LDA run on cubic ferrous oxide (F-43m), fixed FeN cell finished: mean distance to the nearest neighbour = 1.793 Å, mean distance from the O site to its 4 nearest neighbours = 1.793 Å
PBEsol run on rhombohedral Ag3LiH4F8 (R-3m), at 3 gigapascals finished: electron effective mass = 0.59 m_e